DFT results

Q: What does PBE0 give for a F_i-Si_Hf pair in monoclinic hafnium dioxide (remark: Si_Hf–F_i can rearrange into a lower defect; F_i can rearrange into a lower defect)?
A: The binding energy (positive if they attract) (Si_Hf(0) + F_i(-1) → Si_Hf–F_i(-1)) is 0.82 eV.